{"formula": "hexagonal Ni2Si3", "sg": "P63/mmc, no. 194", "xc": "DFT-HSE06", "remark": "without LO-TO splitting", "highest zone-center phonon [cm⁻¹]": 385}
{"formula": "L12 MnNi3", "sg": "Pm-3m", "xc": "MEAM (force field)", "remark": "without LO-TO splitting", "highest zone-center phonon [cm⁻¹]": 318}
{"formula": "tetragonal Mn2Sb", "sg": "P4/nmm, no. 129", "xc": "DFT-r2SCAN", "remark": "not the ground state; doubtful; without LO-TO splitting", "highest zone-center phonon [cm⁻¹]": 213}
{"formula": "orthorhombic Ta2O5", "sg": "Pmmn, no. 59", "case": "-1% biaxial strain in the (001) plane", "xc": "DFT-r2SCAN", "remark": "without LO-TO splitting", "highest zone-center phonon [cm⁻¹]": 1037}
{"formula": "Ba3FeBi2O9", "sg": "P-3m1", "case": "+6.75% shear strain between [11-20] and [1-100]", "xc": "PET-OMat-S (machine-learned potential)", "remark": "without LO-TO splitting", "highest zone-center phonon [cm⁻¹]": 608}
{"formula": "cubic CrBa2SbO6", "sg": "Fm-3m, no. 225", "case": "+1.5% biaxial strain in the (111) plane", "xc": "DFT-PBEsol", "remark": "without LO-TO splitting", "highest zone-center phonon [cm⁻¹]": 695}
{"formula": "rhombohedral MgCaSe2", "sg": "R3m, no. 160", "xc": "DFT-PBEsol", "remark": "without LO-TO splitting", "highest zone-center phonon [cm⁻¹]": 305}
{"formula": "monoclinic In5PAs2Sb2", "sg": "C2/m, no. 12", "xc": "DFT-PBEsol", "remark": "without LO-TO splitting", "highest zone-center phonon [cm⁻¹]": 227}
{"formula": "AgCu", "sg": "P4/mmm", "xc": "DFT-HSE06", "remark": "without LO-TO splitting", "highest zone-center phonon [cm⁻¹]": 184}
{"formula": "cubic MgO2", "sg": "Pa-3, no. 205", "case": "-3% uniaxial strain along [001]", "xc": "AM05", "remark": "without LO-TO splitting", "highest zone-center phonon [cm⁻¹]": 921}
{"formula": "tetragonal Cu2AgPd3", "sg": "P4/mmm, no. 123", "xc": "PET-OMAD-S (machine-learned potential)", "remark": "without LO-TO splitting", "highest zone-center phonon [cm⁻¹]": 230}
{"formula": "antiperovskite ZnMn3N", "xc": "DFT-PBEsol", "remark": "without LO-TO splitting", "highest zone-center phonon [cm⁻¹]": 654}
{"formula": "clausthalite (PbSe)", "case": "-3.6% uniaxial strain along [111], other dimensions held", "xc": "DFT (LDA)", "remark": "without LO-TO splitting", "highest zone-center phonon [cm⁻¹]": 77, "observed": "unstrained PbSe (NaCl type, Fm-3m): zone-centre TO phonon 44 cm⁻¹ (77 K)"}
{"formula": "Ir3Ga2Al", "sg": "P4/mmm", "xc": "MACE-MPA-0 (machine-learned potential)", "remark": "without LO-TO splitting", "highest zone-center phonon [cm⁻¹]": 336}
{"formula": "trigonal Pd2Pt", "sg": "P-3m1, no. 164", "case": "+3% biaxial strain in the (0001) plane, other dimensions held", "xc": "HSE12s", "remark": "without LO-TO splitting", "highest zone-center phonon [cm⁻¹]": 169}
{"formula": "TiCuAl", "sg": "Immm", "xc": "PET-OMAD-S (machine-learned potential)", "remark": "without LO-TO splitting", "highest zone-center phonon [cm⁻¹]": 382}
{"formula": "triclinic ZnAu2GeTe2Se2", "sg": "P1, no. 1", "xc": "DFT-r2SCAN", "remark": "without LO-TO splitting", "highest zone-center phonon [cm⁻¹]": 258}
{"formula": "rhombohedral ZnMgCsBO3Br2", "sg": "R3, no. 146", "xc": "DFT-HSE06", "remark": "without LO-TO splitting", "highest zone-center phonon [cm⁻¹]": 1272}
{"formula": "MgZr3N", "sg": "Pmmm", "xc": "HISS", "remark": "without LO-TO splitting", "highest zone-center phonon [cm⁻¹]": 597}
{"formula": "hexagonal CdCaPH", "sg": "P63mc, no. 186", "xc": "PBEsol+D3(BJ)-ATM", "remark": "without LO-TO splitting", "highest zone-center phonon [cm⁻¹]": 1373}
{"formula": "rhombohedral GaHf2Ge3", "sg": "R-3m, no. 166", "xc": "DFT-PBEsol", "remark": "without LO-TO splitting", "highest zone-center phonon [cm⁻¹]": 293}
{"formula": "triclinic AlTlZnSeTe3", "sg": "P1, no. 1", "xc": "PET-OMAD-S (machine-learned potential)", "remark": "without LO-TO splitting", "highest zone-center phonon [cm⁻¹]": 328}
{"formula": "MoPt2-type Pt2W", "case": "+1% biaxial strain in the (001) plane", "xc": "DFT-PBEsol", "remark": "without LO-TO splitting", "highest zone-center phonon [cm⁻¹]": 191}
{"formula": "BeGeP2", "sg": "I-42d", "xc": "DFT-PBEsol", "remark": "without LO-TO splitting", "highest zone-center phonon [cm⁻¹]": 617}